DFT-r2SCAN gives a (100)-oriented TiCuNaS3 surface (Pnma) an ionization potential of 3.37 eV.

DFT-r2SCAN gives a (131)-oriented Mg2Na3SbO6 surface (C2/m) an ionization potential of 4.81 eV.

DFT-r2SCAN predicts that a (101)-oriented UK2OS3 surface (Pnma) has an ionization potential of 4.26 eV.

DFT-r2SCAN gives a (100)-oriented AgPS surface (Pnma) an ionization potential of 4.69 eV.

DFT-r2SCAN gives a (112)-oriented alpha-magnesium sulfate surface an ionization potential of 8.31 eV.

DFT-r2SCAN gives the (111) surface of Ti(CO3)2 (Pa-3) an ionization potential of 7.87 eV.

r2SCAN+rVV10 gives a (001)-oriented SnBiSe2Br surface (Pnma) an ionization potential of 5.88 eV.

r2SCAN+rVV10 gives a (001)-oriented GaHg2AgSe4 surface (I-42m) an ionization potential of 5.49 eV.